Simulation summary

trigonal Fe₂Al [P3̄m1, No. 164], (011̄1) surface, terminated by Fe over Al | DFT (r2SCAN) | directionally averaged tensile surface stress 1.9 N/m